We ran r2SCAN meta-GGA on tetragonal Ta-Mo compound Ta<sub>7</sub>Mo<sub>5</sub> (P4/mmm, no. 123) and found that its D<sub>calc</sub> is 14.34 g/cm3, its decomposition energy ΔE<sub>d</sub> (compound minus competing phases) is 4 meV/atom, its cohesive energy per atom is 7.16 eV/atom and its total DOS at the Fermi energy is 0.85 per eV per atom.
We ran r2SCAN+rVV10 on the (211) surface of half-Heusler LiInGe (F-43m) and found that its surface energy per unit area is 0.95 J m⁻².
We ran r2SCAN meta-GGA on orthorhombic Zr-Ni compound Zr<sub>2</sub>Ni<sub>3</sub> (Fdd2, no. 43) and found that its D<sub>calc</sub> is 7.92 g/cm3, its decomposition energy ΔE<sub>d</sub> (compound minus competing phases) is 54 meV/atom, its cohesive energy per atom is 5.45 eV/atom and its total DOS at the Fermi energy is 0.65 per eV per atom. Experimentally, Zr2Ni3 (amorphous) has a density of 7.81 g/cm³.
When orthorhombic LaAu<sub>3</sub>Si<sub>2</sub> (lanthanum gold silicide) (Cmcm, no. 63) is calculated with r2SCAN+rVV10, the E<sub>form</sub> is -0.60 eV/atom.
We ran a hydrogen-like model (on r2SCAN's band mass) on Cu<sub>i</sub> in hexagonal MgTa<sub>2</sub>N<sub>3</sub> (magnesium tantalum nitride) (P6<sub>3</sub>/mcm, no. 193) (remark: a hydrogen-like estimate) and found that its donor transition level below the conduction band minimum is 0.00 eV and its distance of the deepest charge transition level from the closer band edge is 0.00 eV.
We ran the study of a defect in HSE06 (with r2SCAN+rVV10's lattice and size correction) on Va<sub>As</sub> in alpha-arsenic triselenide and found that its acceptor transition level of the defect above the valence band maximum (HSE06) is 0.92 eV, its depth of the deepest As vacancy level from the nearest band edge (HSE06) is 0.92 eV and its depth of the defect donor level from the conduction band edge (HSE06 hybrid functional) is 1.15 eV.
We ran r2SCAN+rVV10 on NaRh2Sb (Fm-3m) and found that its E<sub>form</sub> is -0.28 eV/atom.
We ran r2SCAN meta-GGA on CaYIr4 (F-43m) and found that its E<sub>form</sub> is -0.71 eV/atom.
When monoclinic Ba<sub>7</sub>MgSn<sub>12</sub>O<sub>32</sub> (barium magnesium tin oxide) (Cm, no. 8) (NM calculation) is calculated with r2SCANh, the E<sub>form</sub> is -2.24 eV/atom.
We ran r2SCAN meta-GGA on mu-Nb<sub>7</sub>Fe<sub>6</sub> and found that its E<sub>form</sub> is -0.02 eV/atom.
When Cu8Sn3RuSe4S8 (Cm) is calculated with r2SCAN meta-GGA, the D<sub>calc</sub> is 5.22 g/cm3, the decomposition energy ΔE<sub>d</sub> (compound minus competing phases) is 75 meV/atom and the cohesive energy per atom is 3.72 eV/atom.
When rhombohedral Ba<sub>3</sub>La<sub>4</sub>O<sub>9</sub> (barium lanthanum oxide) (R3, no. 146) is calculated with r2SCAN meta-GGA, the D<sub>calc</sub> is 5.83 g/cm3, the decomposition energy ΔE<sub>d</sub> (compound minus competing phases) is 55 meV/atom and the cohesive energy per atom is 6.26 eV/atom.
When trigonal Ca<sub>2</sub>SeCl<sub>2</sub> (P-3m1, no. 164) is calculated with HSE06 hybrid DFT, the calculated minimum vertical gap between the valence and conduction bands is 4.95 eV.
We ran r2SCAN meta-GGA on the (111) facet of tetragonal HfNbSi (hafnium niobium silicide) (P4/nmm, no. 129) and found that its workfunction is 4.32 eV.
We ran r2SCAN meta-GGA on the (01-12) facet of trigonal SrGaGeH (P3m1, no. 156) (remark: may be polar) and found that its surface energy per unit area is 0.89 J m⁻².
We ran HSE06 hybrid DFT on triclinic AgBi<sub>2</sub>F<sub>12</sub> (silver bismuth fluoride) (P-1, no. 2) and found that its calculated minimum vertical gap between the valence and conduction bands is 2.94 eV.